First-principles data

formula  symmetry  method  result
Ba2Rh2Si  C2/c  r2SCAN meta-GGA  bare Drude plasma energy 2.82 eV; minimum principal-axis bare plasma energy ħω_p,min 1.89 eV; lowest plasmon energy 10.44 eV; solar absorptivity of the opaque material 49 %; T_vis of a 10 nm film 29 %; energy width ΔE of the hyperbolic window 0.00 eV
tetragonal Zn2InGa2  No. 127  r2SCAN meta-GGA  ε2^inter(0.5 eV) 273; ε2^inter(0.75 eV) 108; ε2^inter(1 eV) 53; ε2^inter(1.25 eV) 35; ε2^inter(1.5 eV) 22; ε2^inter(2 eV) 11